Calculated properties

formula, space group, case, method, thermoelectric power (TEP) at 300 K with doping of 1e+18 per cubic centimetre [μV K⁻¹], thermoelectric power (TEP) at 300 K with doping of 1e+19 per cubic centimetre [μV K⁻¹], thermoelectric power (TEP) at 300 K with doping of 1e+20 per cubic centimetre [μV K⁻¹], thermoelectric power (TEP) at 300 K with doping of 1e+21 per cubic centimetre [μV K⁻¹]
trigonal TlScMo₂O₈, "P3̄m1, No. 164", holes, HSE06 with spin–orbit coupling, 644, 447, 262, 117